Task: estimate the r2SCAN result for Al2Pd2Sr (P4/nmm, tetragonal).
Answer: energy width ΔE of the hyperbolic window 0.00 eV and mean imaginary dielectric constant ε₂ due to interband transitions at wavelengths of 800 to 2500 nm 44

Task: estimate the r2SCAN result for Ca13Pd2 (P-1).
Answer: unscreened plasma frequency 2.68 eV, r.m.s. Fermi speed 3.36 ×10⁵ m/s, ρ_0λ product 25.1 ×10⁻¹⁶ Ω m², ω_p,min 2.63 eV, maximum Drude plasma frequency 2.73 eV and best-axis ρλ 24.1 ×10⁻¹⁶ Ω m²

Q: What does r2SCAN give for InAgMg2 (P4/mmm, tetragonal)?
A: The elastic constant C11 is 70.5 GPa, the elastic constant C12 is 48.4 GPa, the elastic constant C13 is 52.9 GPa, the elastic constant C33 is 53.0 GPa, the elastic constant C44 is 26.7 GPa and the elastic constant C66 is 32.6 GPa.

Q: What does r²SCAN+rVV10 shifted to the HSE06 gap give for BiCa4SbS (Cmcm, orthorhombic)?
A: The refractive index at 589 nm for light polarized along a is 4.07, the refractive index for 589 nm light polarised parallel to the b-axis is 3.51 and the refractive index along the c axis at 589 nm is 4.07.

Task: estimate the r2SCAN result for RuScSi2 (Pnma, orthorhombic).
Answer: unscreened plasma frequency 2.68 eV, r.m.s. Fermi speed 2.88 ×10⁵ m/s, ρ_0λ product 21.5 ×10⁻¹⁶ Ω m², ω_p,min 1.97 eV, maximum Drude plasma frequency 3.61 eV and best-axis ρλ 12.9 ×10⁻¹⁶ Ω m²

Task: estimate the r2SCAN result for BaCuAmS3 (Cmcm).
Answer: Ba 5p orbital occupancy per atom 6.0, DOS-weighted average of E − E_F over occupied Ba 5p states -13.20 eV, Cu 3d orbital occupancy per atom 9.7, DOS-weighted average of E − E_F over occupied Cu 3d states -2.28 eV, Am 6d orbital occupancy per atom 2.1 and Am 5f orbital occupancy per atom 6.4

Task: estimate the r²SCAN+U result for Cs2Co(SO4)2·6H2O (P2_1/c, monoclinic).
Answer: elastic constant C11 41.3 GPa, elastic constant C12 19.6 GPa, elastic constant C13 24.5 GPa, elastic constant C22 46.4 GPa, elastic constant C23 15.0 GPa and elastic constant C33 42.9 GPa

Q: What does r2SCAN give for Ni6BP2 (P-62m)?
A: The V/N is 10.0 Å^3/atom.

Task: estimate the r²SCAN+rVV10 result for Ba3MnPaS6 (R-3c).
Answer: maximum sphere-projected spin moment 4.31 Bohr magnetons and stabilization energy of the best altermagnetic state over the best competing magnetic state -6.0 meV per magnetic atom

Task: estimate the r²SCAN+U result for AgMn(SO4)2 (C2/m).
Answer: S–O nearest-neighbor distance 1.44 Å, Mn–O nearest-neighbor distance 1.89 Å and Ag–O nearest-neighbor distance 2.39 Å

Q: What does r2SCAN give for Cs2PdC2 (P-3m1)?
A: The E_hull is 0.0 meV per atom, the atomization energy per atom is 4.19 eV/atom and the ρ is 4.46 g/cm^3.

Task: estimate the r²SCAN+rVV10 result for the 121Sb Mössbauer spectrum of La6SbSe2S3 (C2/m, monoclinic).
Answer: Sb isomer shift relative to InSb 1.15 mm/s, quadrupole coupling eQV_zz at the Sb site 0.52 mm/s, electric field gradient V_zz at Sb -1.18 ×10²¹ V/m² and asymmetry parameter of the electric field gradient at Sb 0.84